Simulation summary

Formula  Symmetry  Method  Remark  ΔH_mix relative to GaAlP₂ (P-4m2) and GaAlN₂ (P-4m2) [meV/atom]
Ga2Al2P3N  I-42m  PW91  doubtful: it includes the strain energy of another functional's geometry  133.4
Al₄Ga₄P₃N₅  No. 121  DFT (LDA)  -  200.6